Computed values

Within r2SCAN molecular dynamics, the recoil ejection of HfF from the surface of initially bare monoclinic HfO2(-111), then modified (O replaced by 2 F: 5.3 per nm²) (kick along the outward normal to the group HfF as a whole, which has 3 Hf-O and 4 Hf-F bonds to the surface and whose Hf lies 1.86 Å below the highest atom, 1.31 nm² cell at 0 K) (remark: not checked against measurements; may be off, as the trajectory didn't conserve energy well; the threshold for a recoil of one of its atoms alone could be quite different) is found to have a threshold recoil energy (at which the Hf leaves as HfF3O) of 19.6 eV.

The recoil ejection of SiHCl from the surface of initially clean Si(100)-p(2×2) (asymmetric dimers) with 5.1 HCl/nm² added (T = 0 K, supercell area 1.18 nm², outward normal recoil of the whole SiHCl species, with its Si atom 1.93 Å deeper than the topmost atom and 2 Si–Si bonds to the surface) was studied in r2SCAN molecular dynamics (remark: this method missed its lab check on differences between elements' cohesive energies; the threshold for a recoil of one of its atoms alone could be quite different), where its recoil ejection threshold equals 5.89 eV and its threshold recoil energy normalized to the frozen-atom removal energy equals 1.36.

The recoil ejection of N from the surface of rearranged form of amorphous Si3N4 with F and NH (kick along the outward normal to the N atom, which has 3 N-Si bonds to the surface and lies 1.35 Å below the highest atom, 1.16 nm² cell at 0 K) was studied in r2SCAN molecular dynamics (remark: not checked against measurements; a learned potential made the glass), where its recoil ejection threshold equals 10.9 eV and its threshold recoil energy normalized to the frozen-atom removal energy equals 1.14.